Calculated properties

With HSE06 hybrid DFT, we obtain for Li2Ti2WOF14 (space group I41/a) a calculated energy gap of 6.31 eV.

With HSE06 hybrid DFT, we obtain for NaCuBe2O4 (space group C2/m) a calculated energy gap of 2.38 eV.

Calculations on K2AgPtCl6 (space group P21/c) with HSEsol yield a calculated energy gap of 0.98 eV.

With r2SCAN meta-GGA, we obtain for LaMgAl2 (space group I41/amd) a calculated energy gap of 0.00 eV.

Calculations on VWN2 (space group R3m) with r2SCAN meta-GGA yield a calculated energy gap of 0.00 eV.

Calculations on PdCl2 (palladium(II) chloride) (space group Cm) with HSE06 hybrid DFT yield a calculated energy gap of 1.20 eV.

With an optimally tuned hybrid with spin-orbit coupling, we obtain for BaCdO2 (space group Pnma) a calculated energy gap of 2.77 eV.

With HSE06 hybrid DFT, we obtain for ArTl2SiF6 (space group I4/mmm) a calculated energy gap of 5.49 eV.

With DD-r²SCANH, we obtain for NaSiBO4 (space group Pca21) a calculated energy gap of 10.14 eV.

Calculations on LiSiN (space group Cmcm) with HSE06 hybrid DFT yield a calculated energy gap of 0.00 eV.

Calculations on Ba3Co(CN)3 (space group P63/m) with HSE06 hybrid DFT yield a calculated energy gap of 1.18 eV.

With HSE06 hybrid DFT, we obtain for Zn(OH)2 (zinc hydroxide) (space group P21) a calculated energy gap of 4.33 eV.

Calculations on V3O4 (space group P-1) with r²SCAN+U yield a calculated energy gap of 0.00 eV.

Calculations on Cu3Fe3Ge2S10 (space group P1) with r2SCAN meta-GGA yield a calculated energy gap of 0.47 eV.

Calculations on Cs2Hg(SeO3)2 (space group R-3m) with r2SCAN meta-GGA yield a calculated energy gap of 2.54 eV.

Calculations on RbSbSe2 (space group P21/c) with HSE06 hybrid DFT yield a calculated energy gap of 1.89 eV.

Calculations on LaSCl (lanthanum sulfide chloride) (space group Pnma) with r2SCAN meta-GGA yield a calculated energy gap of 3.09 eV.

Calculations on Cs2MgGe4 (space group F-43m) with HSE06 hybrid DFT yield a calculated energy gap of 1.68 eV.

With GW (G0W0@r²SCAN), we obtain for CsSrBi (space group P4/nmm) (start: r²SCAN) a calculated energy gap of 1.85 eV.

With HSE06 hybrid DFT, we obtain for NaLiTe (space group F-43m) a calculated energy gap of 3.35 eV.

With r²SCAN+rVV10, we obtain for Cs2P4S11 (space group C2) a calculated energy gap of 1.94 eV.

Calculations on Li2NiFe3F12 (space group P321) with r²SCAN+U yield a calculated energy gap of 0.94 eV.

With HSE06 hybrid DFT, we obtain for Rb2CuSbCl6 (space group Fm-3m) a calculated energy gap of 1.62 eV.

With HSE06 hybrid DFT, we obtain for Ga2HfSe4 (space group P3m1) a calculated energy gap of 1.16 eV.

Calculations on behoite (beryllium hydroxide) with HSE06 hybrid DFT yield a calculated energy gap of 7.54 eV.

With r2SCAN meta-GGA, we obtain for Mo3S4 (space group P63/m) (no spin) a calculated energy gap of 0.00 eV. As measured, Mo3S4 (Mo6PbS8 type, R-3) has a band gap of 0 eV (a metal, no gap).

Calculations on Li3LaAs2 (space group C2/m) (no spin) with DFT (PBE) yield a calculated energy gap of 0.11 eV.

With HSE06 hybrid DFT, we obtain for Cs2NiSbAs (space group Ama2) a calculated energy gap of 1.51 eV.

Calculations on LiLa2FeO6 (space group R-3) with HSE06 hybrid DFT yield a calculated energy gap of 2.82 eV.

Calculations on Mn3Fe3GeP2 (space group P-6) with r2SCAN meta-GGA yield a calculated energy gap of 0.00 eV.

Calculations on KFePdF6 (space group P4mm) with HSE06 hybrid DFT yield a calculated energy gap of 1.68 eV.

With r2SCAN meta-GGA, we obtain for ScWC2 (space group P63/mmc) a calculated energy gap of 0.00 eV.